{"compound": "V2Mo3H", "space_group": "I-4m2", "system": "(118) surface", "method": "DFT (r2SCAN)", "work function Φ [eV]": 3.9}
{"compound": "TiAl5", "space_group": "P2/m", "system": "(11-2) surface", "method": "DFT (r2SCAN)", "work function Φ [eV]": 4.2}
{"compound": "Cu2S (dicopper sulfide)", "space_group": "P-3m1, no. 164", "system": "(02-21) slab", "method": "r²SCAN+rVV10", "work function Φ [eV]": 5.0}
{"compound": "NaSrGe2O6(211) surface", "space_group": "Fm-3m, no. 225", "method": "r²SCAN+rVV10", "work function Φ [eV]": 6.9}
{"compound": "Ta4PtP(101) surface", "space_group": "P4/mcc, no. 124", "method": "DFT (r2SCAN)", "work function Φ [eV]": 4.4}
{"compound": "L12 YIn3(111) surface", "method": "DFT (r2SCAN)", "work function Φ [eV]": 4.0}
{"compound": "Ta2W2B(151) surface", "space_group": "Cmcm, no. 63", "method": "DFT (r2SCAN)", "work function Φ [eV]": 4.3}
{"compound": "Sc5SiSe4(310) surface", "space_group": "I4/m, no. 87", "method": "DFT (r2SCAN)", "work function Φ [eV]": 3.2}
{"compound": "AuSn2(02-21) surface", "space_group": "P-3m1, no. 164", "method": "r²SCAN+rVV10", "work function Φ [eV]": 4.3}
{"compound": "Ti2Ru4BeSi(110) surface", "space_group": "I41/amd, no. 141", "method": "DFT (r2SCAN)", "work function Φ [eV]": 4.6}
{"compound": "CeMnO3", "space_group": "Pnma", "system": "(121) surface", "method": "DFT (r2SCAN)", "work function Φ [eV]": 4.0}
{"compound": "BaSn4", "space_group": "Cmcm", "system": "(010) surface", "method": "DFT (r2SCAN)", "work function Φ [eV]": 4.0}
{"compound": "PdPtHg2(111) surface", "space_group": "I4/mmm, no. 139", "method": "DFT (r2SCAN)", "work function Φ [eV]": 4.7}
{"compound": "BaTaO3", "space_group": "Pm-3m", "system": "(210) surface", "method": "DFT (r2SCAN)", "work function Φ [eV]": 2.1}
{"compound": "ErHg2In(111) surface", "space_group": "Fm-3m, no. 225", "method": "DFT (LDA)", "work function Φ [eV]": 4.6}
{"compound": "InSn4(21-30) surface", "space_group": "P6/mmm, no. 191", "method": "DFT (r2SCAN)", "work function Φ [eV]": 4.1}